| compound | symmetry | case | theory | remark | static ε$_r$ |
|---|---|---|---|---|---|
| Al$_2$Se$_5$ | #87 | +1% (001) biaxial strain | PBEsol | - | 19.6 |
| BaCa$_2$F$_6$ | #71 | - | r²SCAN | - | 8.3 |
| LiBa$_2$CuO$_4$ | #123 | - | PBEsol | doubtful: two programs disagree under PBEsol | 51.4 |
| Lu$_2$C$_3$N$_6$ | #155 | - | PBEsol | - | 8.9 |
| chalcopyrite CuBS$_2$ | - | +0.5% [110] uniaxial strain | r²SCAN | - | 9.1 |
| Ga$_2$SeTe$_2$ | #9 | - | PBEsol | doubtful | 13.7 |
| Na2AgF3 | Immm | - | PBEsol | - | 7.7 |
| H$_4$MgCdO$_4$ | #1 | - | r²SCAN | - | 7.0 |
| Ba$_2$Bi$_2$O$_2$S$_3$ | #12 | -2.25% (100) biaxial strain | PBEsol | - | 32.5 |
| BaMg$_2$SeS$_2$ | #71 | under uniaxial strain of +3% in the [001] direction, other dimensions fixed | PBEsol | - | 16.2 |
| MgB$_2$Se$_3$S | #8 | - | r²SCAN | - | 9.6 |
| CsMg4SbBi2 | P4/mmm | - | r2SCAN+D3(BJ)-ATM | doubtful | 13.6 |
| CsAgSiC | Ama2 | - | r²SCAN | - | 7.8 |
| CsAlSeS | Ama2 | - | PBEsol | - | 7.5 |
| La2WN4 | Fddd | - | r2SCAN+D3(BJ) | - | 20.2 |
| RbBa2TaO5 | Immm | - | r²SCAN | doubtful: two programs disagree under PBEsol | 36.0 |
| Pb2CdS3 | P-3m1 | - | PBEsol | doubtful | 77.6 |
| Zn$_2$SSe | #115 | - | r²SCAN | - | 9.0 |
| Mg$_5$SeTe$_4$ | #119 | -1% (001) biaxial strain | r²SCAN | - | 7.2 |
| Al3InAs4 | P-43m | at 6 GPa | r²SCAN | - | 10.6 |
| Ti$_2$PtNiGe$_2$ | #160 | +1% [0001] uniaxial strain | r²SCAN | - | 25.3 |
| lithium hexafluorotitanate | #162 | - | r²SCAN | - | 10.0 |
| Li2ZnGeS4 | I-42m | on the lattice of Li2ZnGeSe4 | r²SCAN | - | 9.3 |
| half-Heusler HfCoBi | - | - | N12 | - | 28.7 |
| RbPdO$_6$Br | #149 | - | r2SCAN+D3(BJ)-ATM | - | 8.1 |
| YSAt | #11 | - | PBEsol | - | 8.9 |
| Cs$_2$NaInH$_6$ | #225 | under 4.5 GPa pressure | r²SCAN | - | 8.2 |
| Sr5SSe4 | I4/mmm | - | PBEsol | - | 11.7 |
| CaZn$_2$O$_3$ | #157 | - | PBEsol | - | 9.6 |
| Mg4Zn2S3Se3 | P3m1 | - | r²SCAN | - | 7.5 |
| AuInSe$_2$ | #1 | - | PBEsol | - | 15.4 |
| Na2BaSiS4 | I-42m | - | PBEsol | - | 10.4 |